crystal; space group; case; theory; work function Φ [eV]; experiment
HfVW; Imma; (010) surface; r2SCAN; 3.82; -
CaNi4As3; Pnma; (100) surface, no spin; r2SCAN; 4.61; -
MnFeCo2; Fm-3m; (110) surface; r2SCAN; 4.71; -
Zr2NiP; P21/m; (111) surface, spin-paired calculation; r2SCAN; 3.79; -
V8Ga; R-3; (01-12) surface; r2SCAN; 3.88; -
Sm3Co2Ge4; C2/m; (100) surface; r2SCAN; 2.78; -
corundum-type titanium sesquioxide; R-3c; (01-12) surface; r2SCAN; 2.93; Ti2O3 (R-3c): work function 3.9 eV (single crystal, (10-12) face, UHV cleaved)
Ni4Pt5; C2/m; (11-3) surface; r2SCAN; 5.17; -
ZrNb3C4; R-3m; (01-18) surface; r2SCAN; 3.48; -
Mn2B3; Cmcm; (131) surface; r2SCAN; 4.82; -
BiCu3Se4; I-42m; (102) surface; r2SCAN; 5.13; -
MnNi2; I41/amd; (001) surface; r2SCAN; 4.52; -